Simulation summary

* SrPtZn2Si in I4mm: r2SCAN near-Fermi-level density of states (DOS, window half-width ≈ 0.2 eV) 0.312 states/eV per atom, free-carrier plasma energy averaged over all directions 4.905 eV, Drude plasma frequency for light polarized in the basal plane 4.341 eV, unscreened plasma frequency along c 5.872 eV, product of resistivity and electron mean free path, averaged over directions 17.26 10⁻¹⁶ Ω m², basal-plane ρλ 20.43 10⁻¹⁶ Ω m²
* silver(II) fluoride in P21/c, biaxial ε_∥ = -0.5%, (001) plane: HSE06 softest optical mode frequency at q = 0 (negative if unstable) -382.7 cm^-1
* antiperovskite Sr3SnO, biaxial ε_∥ = +1.2%, (001) plane: N12 softest optical mode frequency at q = 0 (negative if unstable) 86.33 cm^-1
* HfTa3Rh4 in Cm: optB86b-vdW near-Fermi-level density of states (DOS, window half-width ≈ 0.2 eV) 0.778 states/eV per atom
* Na2PbSe2O8 in R-3m: r2SCAN calculated bandgap energy 4.0 eV
* AlB2-type HfB2 in P6/mmm: WC (remark: doubtful: it includes the strain energy of another functional's geometry) E_f -1.1 eV/atom [experiment: formation enthalpy -80 kcal/mol (298 K)]
* Mn2CoSn in F-43m, -2% biaxial strain in the (111) plane: PBEsol+SOC near-Fermi-level density of states (DOS, window half-width ≈ 0.2 eV) 1.302 states/eV per atom, largest orbital moment magnitude on any atom 0.067 Bohr magnetons
* SrNiF6 in R-3m: PBEsol softest optical mode frequency at q = 0 (negative if unstable) -41.88 cm^-1
* Al2AsBi in I-42d: HSE06 E_f -0.3 eV/atom
* BaSr2Mn2O8 in R3m: HSE06 (remark: doubtful: the cell and its end members may not have kept one structure) energy of mixing ΔE_mix (reference states: Ba3Mn2O8 and Sr3Mn2O8, both in space group R-3m) 14.29 meV per atom
* Ta4AlGe in I422: PET-MAD-S 1.6 (machine-learned potential) E_f -0.3 eV/atom
* InGaPoSe2 in Cc: PBEsol CBM effective mass 0.13 mₑ
* RbO3 in P21: MACE-MPA-0 (machine-learned potential) (remark: doubtful: it relaxed to a cell whose proportions differ from the given one's by over 8%) softest optical mode frequency at q = 0 (negative if unstable) 46.89 cm^-1
* ordered Cu4Sn0.5Si0.5 in P4/m: PBEsol highest Gamma-point phonon wavenumber of the calculated cell 287.3 cm^-1, energy of mixing ΔE_mix (reference states: Cu4Si and Cu4Sn, both in space group I4/m) 5.578 meV per atom
* CaZn3O4 in Pm-3m: PET-OMAD-S (machine-learned potential) Voigt–Reuss–Hill shear modulus 83.43 GPa, modulus of elasticity (Hill average) 213.6 GPa, highest Gamma-point phonon wavenumber of the calculated cell 568.6 cm^-1, Hill-averaged Poisson ratio 0.280, longitudinal wave velocity of the polycrystalline aggregate 6.843 km/s, transverse sound velocity v_t of the polycrystalline aggregate 3.783 km/s
* InAlSb2 in P2/m: mBEEF (remark: doubtful: it includes the strain energy of another functional's geometry) E_f 0.1 eV/atom
* Ti2RuPtGa2 in P-6m2: r2SCAN crystal density 9.909 g/cm^3, average nearest-neighbor distance 2.538 Å, a-axis length 4.377 Å, c-axis lattice parameter 5.368 Å, average distance from the Ru site to its 11 nearest neighbors 2.722 Å
* Be2CuGaSe4 in I-42m: v2-sregTM harmonic average of the effective mass of holes over crystal directions 0.443 mₑ
* BiSbAlS4Br in Cm, biaxial ε_∥ = -2.4%, (001) plane: r2SCAN+D3(BJ)-ATM strain-induced change in total energy 8.089 meV per atom, avg. in-plane stress (+ = tension) -2.299 GPa
* Al2PSb in P3m1, +2% biaxial strain in the (0001) plane: PET-OMAD-S (machine-learned potential) volume 25 Å^3/atom
* SrO in P63/mmc: rigid-ion Morse (force field) energy relative to the rock-salt phase 152.3 meV per atom
* Cd3HgZn2S6 in P3m1: Stillinger-Weber (force field) volume 23 Å^3/atom
* Cs2K3NaH4F2 in C2: LDA volume 21 Å^3/atom
* InAl3Sb4 in R3m, on the lattice of GaAl3Sb4: PET-MAD-S 1.6 (machine-learned potential) softest optical mode frequency at q = 0 (negative if unstable) 27.89 cm^-1
* Ti2CSi MAX phase: PBEsol calculated bandgap energy 0.0 eV
* KGaSnS4 in I-4, biaxial ε_∥ = -1.5%, (001) plane: PBEsol calculated bandgap energy 2.5 eV [experiment: unstrained KGaSnS4 (cubic, Pa-3): band gap 2.1 eV]
* BeHg4Te5 in I-4: PBEsol volume 31 Å^3/atom
* Sr2AgAuO4 in C2/m: DD-r2SCANH calculated bandgap energy 1.7 eV
* MgAl2Te4 in I422: r2SCAN calculated minimum direct band gap 0.395 eV
* PbGe4S2Se3 in R3m: HSE06 (remark: doubtful) harmonic average of the effective mass of holes over crystal directions 0.183 mₑ
* Tl2HSCl in P4mm: LDA CBM effective mass 0.21 mₑ
* Ga3PAsSb in Cm: PET-OMat-S (machine-learned potential) volume 25 Å^3/atom